First-principles data

## S1 Se1 Zr1 (space group P63mc), 2D sheet, 2 layers thick
PBE+D3(BJ) results
energy of cleavage: 0.4 J/m2

## 2H-TaS2, 2D sheet, 3 layers thick
LDA results
energy of cleavage: 0.4 J/m2

## tetradymite-type Sb2SeTe2 (space group R-3m), sheet, 3 layers
PET-MAD-S 1.6+D3(BJ) (machine-learned potential) results
energy of cleavage: 0.4 J/m2

## Pt2 S7 Se1 Sn2 (space group Cm), 2D sheet, 2 layers thick
r2SCAN+D3(BJ) results
energy of cleavage: 0.3 J/m2

## Sb2 Te3 (space group R-3m), 2D sheet, 2 layers thick
PET-OMat-S+D3(BJ) (machine-learned potential) results
energy of cleavage: 0.4 J/m2

## Cl1 O1 Ti1 (space group Pmmn), 2D sheet, 1-layer-thick film
rev-vdW-DF2 results
energy of cleavage: 0.2 J/m2

## r-BN (space group R3m), sheet, 4 layers
rev-vdW-DF2 results
energy of cleavage: 0.4 J/m2

## Nb2 Pd1 S6 (space group C2/m), 2D sheet, 2 layers thick
PBE+D3(BJ) results
energy of cleavage: 0.5 J/m2

## GeSb2Te4 (space group R3m), sheet, 1 layer
optB88-vdW results
energy of cleavage: 0.4 J/m2

## LiC12 (space group P6/mmm), sheet, 1 layer
PBE+D3(BJ) results
energy of cleavage: 0.3 J/m2

## C (space group Fmmm), 2D sheet, 1-layer-thick film
GGA-PBE results
remark: doubtful: it includes the strain energy of another functional's geometry
energy of cleavage: -0.1 J/m2

## Mg1 O4 Pb3 (space group I4mm), 2D sheet, 1-layer-thick film
rev-vdW-DF2 results
energy of cleavage: 0.2 J/m2

## Hf1 S5 Se1 Zr1 (space group Pm), 2D sheet, 1-layer-thick film
PBE+D3(BJ) results
energy of cleavage: 0.4 J/m2

## Bi2 Te3 (space group R-3m), 2D sheet, 2 layers thick
LDA (VWN) results
remark: doubtful: it includes the strain energy of another functional's geometry
energy of cleavage: 0.3 J/m2

## S1 Se1 Sn1 (space group P3m1), 2D sheet, 3 layers thick
LDA results
energy of cleavage: 0.2 J/m2

## BiTeI (space group P63mc), sheet, 2 layers
r2SCAN+D4 results
energy of cleavage: 0.2 J/m2